DFT results

The (311) surface of rock-salt yttrium(II) oxide was studied in r²SCAN+rVV10, where its γ_surf equals 1.11 J/m2. Within r²SCAN+rVV10, the (10-1) surface of Ce(NH2)N (space group #4) is found to have a γ_surf of 0.78 J/m2. Within r²SCAN+rVV10, the (100) surface of Na2CoIrS4 (space group #12) (non-spin-polarized) is found to have a γ_surf of 0.88 J/m2. Within PBE, the (111) surface of YAc3 (space group Pm-3m) is found to have a γ_surf of 0.69 J/m2. The (10-10) surface of LaMg3Ru2 (space group #191) was studied in r2SCAN, where its γ_surf equals 0.56 J/m2. Within r²SCAN+rVV10, the (100) surface of CsLaBe4N4 (space group P4/mcc) is found to have a γ_surf of 0.93 J/m2. Within PBE, the (001) surface of LiCaHf2Sn2 (space group P-4m2) (remark: perhaps lowered by a distortion) is found to have a γ_surf of 0.66 J/m2. Within r2SCAN, the (100) surface of CsNaPd4As4 (space group Amm2) is found to have a γ_surf of 0.30 J/m2. Within PBE, the (100) surface of rock-salt LuSe (space group Fm-3m) is found to have a γ_surf of 0.32 J/m2. Within r²SCAN+rVV10, the (100) surface of LaBSe3 (space group #33) (another termination) is found to have a γ_surf of 0.90 J/m2. Within r²SCAN+rVV10, the (021) surface of NaPd3H2 (space group #65) is found to have a γ_surf of 0.81 J/m2. The (210) surface of half-Heusler yttrium palladium bismuthide (space group #216) was studied in r²SCAN+rVV10, where its γ_surf equals 1.35 J/m2. Within r2SCAN, the (100) surface of Cu3Au-type Nb3Si is found to have a γ_surf of 2.05 J/m2. Within r2SCAN, the (101) surface of Li2BaO2 (space group #140) is found to have a γ_surf of 0.61 J/m2. Within r2SCAN, the (01-11) surface of Sc2AlF9 (space group P-3m1) (remark: may be polar) is found to have a γ_surf of 0.98 J/m2. Within r2SCAN, the (10-10) surface of CaCu5 (space group #191) is found to have a γ_surf of 1.26 J/m2.